When the indium tin arsenide InSn2As [Pmmn] is calculated with r2SCAN+rVV10, the heat of formation is -0.1 eV per atom.

We ran r2SCAN+rVV10 on the magnesium tantalum niobium sulfide MgTaNb2S6 [P6322] (ISPIN = 1) and found that its mass density is 5.22 g/cm3, its E_coh is 5.64 eV per atom and its D(EF) is 0.32 per eV per atom.